Computed values

crystal & space group & case & functional & remark & density of states within about 0.2 eV of the Fermi energy [states/eV per atom] \\
\hline
(11$\bar{2}$0)-oriented rhombohedral TaWMo$_4$Al$_2$ surface & No. 166 & film thickness 11.1 Å & r²SCAN+SOC & doubtful & 0.919 \\
(101)-oriented tetragonal Ca$_3$La$_4$ surface & No. 139 & film thickness 11.1 Å & DFT (PBEsol) & - & 1.505 \\
rhombohedral Ta$_6$Mo & No. 148 & - & r²SCAN+rVV10 & - & 1.035 \\
monoclinic HfNb$_2$Se$_6$ & No. 12 & - & rVV10 & - & 0.587 \\